With r2SCAN, we obtain for the Ta-O pair (Ta on Nb's site and interstitial O) in Nb in Im-3m (108-site supercell, 3.69 Å apart, sharing 2 host neighbours, O beside 6 Nb) a minimum O-Nb distance of 2.05 Å.